Calculated properties

amorphous InGaZnO₄ capped with amorphous Al₂O₃, O atom (bonded to 1 H at 0.96 Å, 1 Zn at 2.01 Å and 2 In at 2.21 to 2.46 Å; bonded to the added H; 2.0 Å into the amorphous InGaZnO4 from the interface) at an O vacancy with added H (charge +3; 1.6 Å into the amorphous InGaZnO4 from the interface) in a stack
functional: r2SCAN ΔSCF on HSE06 geometries
remark: atoms' shifts narrowly missed their lab check; one small model of the interface; includes a wider rearrangement of the stack; an unsure alignment; atoms move off their sites; the passivant doesn't stay bonded at the defect
core-level O 1s binding-energy shift (relative to the mean line inside the amorphous InGaZnO4 without the defect): 2.87 eV

aqueous [Sc(C6H4O2)(OH)(H2O)3], octahedral, singlet, ligand bound by 2 phenolic O; ligand, in any protonation state: catecholate
functional: ωB97M-V/SMD//B3LYP-D4 with 12 explicit outer waters
total intrinsic atomic orbital charge on the outer waters: 0.02 e

β-phase Si₃N₄(0001) at coverages of 6.0 NH₂ nm⁻² and 6.0 NH nm⁻², reaction N-SiH2(SiH3)* + NH3 → N-SiH2(NH2)* + SiH4 (co-reactant's ligand exchange; following N-H* + Si3H8 → N-SiH2(SiH3)* + SiH4; the grafted Si is bonded to one NH of the surface), 1.50 nm² supercell
functional: transition-state theory on HSE06-D3(BJ)//r2SCAN+rVV10 with a CCSD(T) cluster correction
remark: r2SCAN+rVV10 missed its lab check on barriers
log10 of the rate of crossing the barrier in s⁻¹ (from the gas at 1 Torr, per free site, 100 °C): -12.8
log10 of the rate of crossing the barrier in s⁻¹ (from the gas at 1 Torr, per free site, 200 °C): -9.9
log10 of the rate of crossing the barrier in s⁻¹ (from the gas at 1 Torr, per free site, 300 °C): -8.0
log10 of the rate of crossing the barrier in s⁻¹ (from the gas at 1 Torr, per free site, 400 °C): -6.7
log10 of the rate constant of crossing the barrier in s⁻¹ (from the adsorbed state, 100 °C): -5.6
log10 of the rate constant of crossing the barrier in s⁻¹ (from the adsorbed state, 200 °C): -2.0

monoclinic HfO2 (space group P21/c), C on O's site next to Ta on Hf's site, charge -1, on the O site with 4 Hf at 2.14 to 2.25 Å, atom: Hf with 6 O at 2.06 to 2.28 Å and 1 C at 2.17 Å, 2.2 Å from the defect
functional: r2SCAN ΔSCF
remark: such values missed their lab check, which had only other elements; the frozen core may make Hf's shifts 10 to 20% too large
core-level Hf 4f binding-energy shift (relative to the perfect crystal): -0.96 eV
initial-state part of the Hf 4f shift (relative to the perfect crystal): -0.67 eV
final-state (screening) part of the Hf 4f shift (relative to the perfect crystal): -0.29 eV

orthorhombic antipolar HfO₂ (space group No. 61, Pbca) containing barium on 6.25% and niobium on 12.5% of its cation sites, zero external stress, random alloy modelled by one Hf₂₆Nb₄Ba₂O₆₄ SQS
functional: DFT (LDA)
remark: not checked against measurements
shortest edge of the pseudocubic cell: 4.983 Å
middle edge of the pseudocubic cell: 5.034 Å
longest edge of the pseudocubic cell: 5.209 Å

cadmium selenide (space group P6₃mc), cleavage fracture on (10-10) planes, wurtzite-type, cleavage plane between layers spaced 2.50 Å apart, exposing cadmium and selenium on each face
functional: DFT (r2SCAN)
traction (at a rigid opening of 0.15 Å): 4.91 GPa
traction (at a rigid opening of 0.3 Å): 7.31 GPa
traction (at a rigid opening of 0.45 Å): 8.17 GPa
traction (at a rigid opening of 0.51 Å): 8.24 GPa
traction (at a rigid opening of 0.6 Å): 8.13 GPa
traction (at a rigid opening of 0.8 Å): 7.33 GPa

hydroxylated β-Ga₂O₃(010) (5.8 terminal OH/nm², 5.8 bridging OH/nm²), surface Ga atom (bonded to 5 O, and to Cl of the adsorbate; 1.8 Å below the adsorbate-free surface's top heavy atom) beside reacted SiMe3Cl (split into C3H9Si (on O) and Cl (on Ga)), adsorbed at a surface density of 0.73 × 10¹⁴ per cm²
functional: r2SCAN on r2SCAN+rVV10 geometries
remark: other products may be lower
Bader charge of Ga (ground state): 1.95 e
Bader charge of Ga (with the core hole, counting its charge): 2.33 e

aqueous [Sn(NH3)(H2O)4]²⁺, roughly square pyramidal, singlet
functional: ωB97M-V/SMD//B3LYP-D4 with 12 explicit outer waters
total intrinsic atomic orbital charge on the outer waters: 0.40 e

Rh at the Σ5 (310)[001] symmetric tilt grain boundary in bcc Mo, most stable interstitial site, one solute atom per 0.78 nm²
functional: DFT (r2SCAN)
remark: this method missed its lab check
segregation energy from a substitutional site in bulk Mo (negative if bound): 0.56 eV

C on Si's site near the interface of SiO2 on the polar faces of 4H-SiC, 5.2 Å into the amorphous SiO2 from interface 2, the C face, (000-1), of 4H-SiC against SiO2, at a site bonded to 4 O
functional: hybrid DFT (HSE06)
remark: one site in one model; a metastable level; not converged with the cell's size; this method missed its lab check
transition level above valence band of 4H-SiC (-1/-2): 2.54 eV
transition level below conduction band of 4H-SiC (-1/-2): 0.59 eV
transition level above valence band of amorphous SiO2 (-1/-2): 4.70 eV
transition level below conduction band of amorphous SiO2 (-1/-2): 2.77 eV

aluminum nitride (space group P6₃mc), Al knock-on, wurtzite (B4), 4-fold coordinated by N, 192-atom box at 0 K, initial momentum tilted about 3° from [000-1] and 69° from the bond vector toward a neighbor, with the N atom 3.1 Å ahead lying 0.2 Å off the recoil axis, one simulation with 106 eV transferred to the struck atom
functional: r2SCAN molecular dynamics
distance of the struck atom from its site (at 3.27 fs): 0.90 Å
distance of the struck atom from its site (at 4.93 fs): 1.34 Å
distance of the struck atom from its site (at 7.05 fs): 1.88 Å
distance of the struck atom from its site (at 10.8 fs): 2.45 Å
distance of the struck atom from its site (at 16.19 fs): 2.76 Å
distance of the struck atom from its site (at 23.91 fs): 3.09 Å

the reaction H2* → 2 H* on Ir(111) precovered with 2.5 (Cp) per nm², 1.61 nm² cell
functional: RPBE//rev-vdW-DF2
remark: the saddle is mainly another motion than the bond's breaking; the clean surface's cell may differ in width; the clean surface's value is doubtful
energy of the transition state less that on the clean surface, both relative to the gas: 0.20 eV

adsorbed CH on θ-CuAl₂(101) with mixed Al/Cu termination
functional: rev-vdW-DF2
shortest bond from adsorbate C to surface Al: 1.96 Å
shortest bond from adsorbate C to surface Cu: 2.28 Å
C-H bond length within the adsorbate: 1.11 Å

rutile stannic oxide, interstitial copper atom, charge state +2, 1 unpaired electron, free-carrier scattering neglected, defect concentration 1 × 10²⁰ cm⁻³, T = 300 K, RTA
functional: PBEsol (partly with r2SCAN force constants) + T-matrix and Boltzmann transport
remark: the same calculation in r2SCAN missed its lab check on dopants that give free carriers; the defect's scattering is probably a little low; leaves out scattering by the defect's spin or reorientation
phonon frequency (below which 50% of the heat is carried): 2.6 THz
phonon mean free path (below which 50% of the heat is carried): 48 nm

amorphous gallium zinc oxide with an atomic Ga:Zn ratio of 1:5, Zn atom (bonded to 4 O at 1.95 to 2.05 Å), sample 5, generated by quenching, no defect introduced
functional: DFT (r2SCAN)
remark: such values missed their lab check; a learned potential made the glass
quadrupole coupling C_Q of ⁶⁷Zn: 22.4 MHz
field-gradient asymmetry η: 0.86

α-aluminum oxide (space group R-3c), complex formed by lanthanum incorporated on the aluminum sublattice and carbon incorporated on the aluminum sublattice, charge -2, spin 1/2, about C1 symmetry, nucleus: O with 3 Al at 1.77 to 1.83 Å, 2.43 Å from the atom with the most spin
functional: hybrid DFT (HSE06)
isotropic ¹⁷O hyperfine coupling a: -50.2 MHz
axial ¹⁷O hyperfine coupling b (A∥ = a + 2b): -9.44 MHz
quadrupole coupling eQVzz/h of ¹⁷O: 3.52 MHz
field-gradient asymmetry η: 0.63
net spin on the atom (in its Voronoi cell): 0.058 electrons
net s spin on the atom (in its PAW sphere): 0.006 electrons

a-In–Ga–Zn–O with cation ratio In:Ga:Zn = 1:3:6, O atom (bonded to 2 Ga and 1 Zn; 1.67 Å from the defect) at an O vacancy holding one H (charge -1; as H on metal; the missing O was bonded to 2 Ga and 1 Zn; nearest metals Ga at 1.7 Å, Zn at 1.9 Å, Ga at 2.5 Å, Zn at 3.2 Å and Ga at 3.3 Å)
functional: LAK on r2SCAN geometries
remark: such values missed their lab check; a learned potential made the glass; it may ionize in a larger cell; metals trap two of the electrons, and in HSE06 such forms are almost never as stable as charge +1
quadrupole coupling C_Q of ¹⁷O: 3.04 MHz

RhSi (space group Pnma), added Au atom, having taken the site of one Rh, which it pushed off
functional: DFT (r2SCAN)
Bader charge of Au: -0.81 e
magnetic moment of Au: 0 μB
relaxation volume: 24.9 Å³
shortest Au-Si distance: 2.38 Å
shortest Au-Rh distance: 2.60 Å

amorphous indium gallium oxide with an atomic In:Ga ratio of 3:1, O atom (neighbours In at 2.09 Å (which has 5 O), In at 2.14 Å (6 O), In at 2.20 Å (6 O), In at 2.31 Å (6 O)), sample 8, generated by quenching, no defect introduced
functional: r2SCAN ΔSCF
remark: not checked against measurements; a learned potential made the glass
core-level O 1s binding-energy shift (relative to its element's mean in the defect-free film): 0.07 eV

silicon carbide (space group F-43m), under [211] uniaxial tensile stress
functional: RPBE
true tensile stress (at 1% tensile strain): 4.37 GPa
true tensile stress (at 2.5% tensile strain): 10.7 GPa
true tensile stress (at 5% tensile strain): 20.4 GPa
true tensile stress (at 7.5% tensile strain): 29.1 GPa
true tensile stress (at 10% tensile strain): 36.3 GPa
true tensile stress (at 12.5% tensile strain): 41.8 GPa

rutile GeO₂ (P42/mnm) with Cl/(Cl+O) = 1.04% (7.5×10²⁰ cm⁻³), non-SOC calculation, ordered array of neutral impurities, host at its undoped r2SCAN lattice constants
functional: LAK on r2SCAN geometries
remark: not checked against measurements
dopant scattering potential for electrons (rms matrix element times cell volume, between states 0.62 Å⁻¹ apart and 1.07 eV from the band edge): 89 eV Å³

Ru(0001) slab, initially bare, with I surface coverage of 5.3 atoms per square nanometre, reaction HI(g) → I(surface) + 1/2 H2(g), 0.76 nm² surface cell
functional: RPBE//r2SCAN+rVV10
remark: r2SCAN+rVV10 missed its lab check
mean reaction energy (from zero up to this coverage): -1.80 eV

fluorinated monoclinic HfO2(-111), with 18.3 F per nm², reaction Hf* + 4 F* + Hhfac(g) → Hf vacancy + HfF3(hfac)(g) + HF(g) at a top Hf atom (originally bonded to 6 F; already out on the surface, 6.3 Å from its lattice site), in a rebuilt form of the surface, 1.31 nm² cell
functional: RPBE//r2SCAN+rVV10
remark: r2SCAN+rVV10 missed its lab check on which materials etch; the surface has many rebuilt forms, and lower ones may exist; the surface is metastable, as it has a lower form
overall reaction energy per atom removed: 1.11 eV

a-InGaZnO₄ (cooling rate 3 K/ps), Zn atom (bonded to 5 O; to 4 O without the defect; 3.72 Å from the defect) at an O vacancy (charge +2; the missing O was bonded to 2 In and 1 Ga; nearest metals In at 2.0 Å, Ga at 2.1 Å, Ga at 2.5 Å, In at 2.7 Å and Ga at 3.3 Å)
functional: HSE06 on r2SCAN geometries
remark: such values missed their lab check; a learned potential made the glass
quadrupole coupling C_Q of ⁶⁷Zn: 15.1 MHz

amorphous gallium zinc oxide with an atomic Ga:Zn ratio of 5:1, Ga atom (neighbours O at 1.84, 1.84, 1.87 and 1.87 Å; nearest metal Ga at 2.92 Å; 2.0 Å from the defect) at an O vacancy (charge +2; the missing O was bonded to 3 Ga; nearest metals Ga at 1.8 Å, Ga at 2.0 Å, Ga at 2.4 Å, Ga at 3.2 Å and Ga at 3.2 Å)
functional: DFT (r2SCAN)
remark: such values missed their lab check; a learned potential made the glass
quadrupole coupling C_Q of ⁷¹Ga: 27.5 MHz
field-gradient asymmetry η: 0.27

SiOCN (amorphous, 11 at% H, model formula Si₄₀O₄₀N₁₈C₁₀H₁₄), reaction Si-C + CH3OH → Si-OCH3 + H-C of one molecule with one Si-C bond, single site chosen for low TS energy, bond length: 1.91 Å, attacked Si coordination: 1 O + 3 C, leaving C coordination: 4 Si, angles to the bond at that C: 106°, 107°, 122°
functional: r2SCAN+rVV10
remark: barely checked against measurements; the glass is a bond-switching model; probably about 0.2 eV too low, to judge by coupled cluster on molecules
transition-state energy (relative to the free gas and the empty glass): 1.09 eV
activation barrier (from the molecule's lowest state beside the bond): 1.72 eV

reaction of SiF₃CH₃ with HF to form SiF₄ and CH₄ in the gas phase
functional: transition-state theory with Eckart tunneling on r2SCAN-D4//ωB97X-D3(BJ)
remark: the same calculation in ωB97M-V missed its lab check on rates
log10 of the rate constant in cm³ molecule⁻¹ s⁻¹ (100 °C, high-pressure limit): -31.0
log10 of the rate constant in cm³ molecule⁻¹ s⁻¹ (200 °C, high-pressure limit): -27.4
log10 of the rate constant in cm³ molecule⁻¹ s⁻¹ (300 °C, high-pressure limit): -24.9
log10 of the rate constant in cm³ molecule⁻¹ s⁻¹ (400 °C, high-pressure limit): -23.2

clean (100)-oriented TiN surface, Cl atom (in Cl4W; bonded to W, and to Ti of the surface; one of 4 alike) of the adsorbed product of the step WCl5 → WCl4* + Cl*, adsorbed at a surface density of 0.86 × 10¹⁴ per cm²
functional: r2SCAN ΔSCF on r2SCAN+rVV10 geometries
remark: its lab check passed, but had no case like this; may be in another magnetic state; the product may have lower forms
core-level Cl 2p3/2 binding energy (from the Fermi level, calibrated to one measured line): 199.13 eV

OCH₃-functionalized α-cristobalite SiO₂(101) (4.9 groups/nm²), C atom (in C6H6N; bonded to H and 2 C; one of 5 alike) of reacted aniline (split into C7H9N (with CH3 from the slab, with no bond to the surface) and H (on O)), adsorbed at a surface density of 0.61 × 10¹⁴ per cm²
functional: r2SCAN ΔSCF on r2SCAN+rVV10 geometries
remark: not checked against measurements; other products may be lower
core-level C 1s binding-energy shift (relative to C bonded to H and 2 C in gaseous aniline, a mean over 5 such atoms): -0.83 eV
initial-state part of the C 1s shift (relative to C bonded to H and 2 C in gaseous aniline, a mean over 5 such atoms): -0.11 eV
final-state (screening) part of the C 1s shift (relative to C bonded to H and 2 C in gaseous aniline, a mean over 5 such atoms): -0.72 eV

F occupying the oxygen site in amorphous 1:1:2 In-Ga-Zn oxide, at an O position whose bonds measured 1.92 and 1.95 Å to Zn and 2.11 Å to In before the defect was introduced
functional: HSE06 (relaxed in HSE06)
remark: a learned potential made the glass; not checked against measurements; one site in one model
Fermi level, counted upwards from the conduction band minimum, at which the ion takes two electrons and parts into a neutral O vacancy and a distant ion (charge +1): 0.12 eV

bilayer of GaSe-type GaInS2 (S-In-Ga-S from the bottom) on SnSe2 in AbC AbbA stacking, site letters run upward, cations lowercase and anions uppercase, layers constrained to equal in-plane lattice constants
functional: optB86b-vdW
remark: not checked against measurements
valence band maximum relative to the vacuum above: -5.698 eV
conduction band minimum relative to the vacuum above: -5.047 eV

amorphous indium zinc oxide with an atomic In:Zn ratio of 1:2, In atom (bonded to 6 O at 2.15 to 2.48 Å), sample 5, generated by quenching, no defect introduced
functional: HSE06 on r2SCAN geometries
remark: such values missed their lab check, which had only other elements; a learned potential made the glass
quadrupole coupling C_Q of ¹¹⁵In: 266 MHz